[HSE06 ΔSCF on r2SCAN+rVV10 geometries] hydroxylated monoclinic HfO2(001), with 7.6 bridging OH per nm², surface Hf atom (bonded to 6 O, and to Cl of the adsorbate; 1.1 Å below the adsorbate-free surface's top heavy atom) beside the adsorbed product of the step O-H* + O-HfCl3* → (O)2HfCl2* + HCl (earlier: HfCl4 binds at O-H and loses Cl as HCl), coverage 0.95 per nm² (remark: its lab check passed, but had no case like this; its calibration, in a metal, may not carry over; the product may have lower forms; less sure for a transition metal in a compound): core-level Hf 4f7/2 binding energy (from the vacuum level of the adsorbate-free surface, calibrated to one measured line) = 21.88 eV